First-principles data

## a Σ27(115) grain boundary in Cu, second form
PET-MAD (a learned potential) results
EGB: 0.8 J m-2
excess volume: 0.329 Å

## Ru (11-22) grain boundary
LDA (VASP, on a learned potential's structure) results
EGB: 0.89 J m-2